| compound | case | functional | remark | result |
|---|---|---|---|---|
| Si(001)-(2×1) slab with the remaining surface sites passivated by hydrogen | band of the antisymmetric C-H stretch of CH3 bonded to Ge (2 modes per cell) at the reacting site after the step SiH3CH3(g) → SiH3* + CH3* (at neighbouring atoms of two dimers in one row (bare Ge and bare Ge)), in-plane cell area of 2.4 nm² | r²SCAN+rVV10 | the product may have lower forms | harmonic vibrational frequency of the band's lowest mode 3125 cm-1; maximum harmonic wavenumber among the band's modes 3136 cm-1 |
| low-cristobalite SiO₂(101) (single-silanol coverage: 4.9 nm⁻²) | band of the Si-O stretch of OH bonded to Si (mixed with the bend of OH bonded to Si; motion of the slab's own bonds; 4 modes per cell) at the reacting site before the step O-H* + Si(nPr)(OMe)3 → O-Si(nPr)(OMe)2* + MeOH, in-plane cell area of 1.6 nm² | r²SCAN+rVV10 | such values missed their lab check in r2SCAN+rVV10 | harmonic vibrational frequency of the band's lowest mode 890 cm-1; maximum harmonic wavenumber among the band's modes 922 cm-1; ν̃_harm (E ⊥ surface) 921 cm-1; harmonic wavenumber ν̃ probed by an in-plane electric field 903 cm-1 |
| β-phase Si₃N₄ (0001) surface with areal densities of 6.0 NH₂/nm² and 6.0 NH/nm² | band of the C-O stretch of CO bonded to Mo (the lower in wavenumber of 2 such; 4 modes per cell) at the reacting site after the step Mo(CO)6 → Mo(CO)5* + CO, in-plane cell area of 1.5 nm² | r²SCAN+rVV10 | such values missed their lab check in r2SCAN+rVV10; the product may have lower forms | harmonic vibrational frequency of the band's lowest mode 1974 cm-1; maximum harmonic wavenumber among the band's modes 2030 cm-1 |
| otherwise hydrogen-terminated Ge(110) surface | band of the antisymmetric deformation of SiH3 bonded to Si (2 modes per cell) at the reacting site after the step Si2H6(g) → Si2H5* + H* (at two bonded surface atoms (bare Ge and bare Ge)), in-plane cell area of 1.4 nm² | r²SCAN+rVV10 | the product may have lower forms | harmonic vibrational frequency of the band's lowest mode 938 cm-1; maximum harmonic wavenumber among the band's modes 951 cm-1 |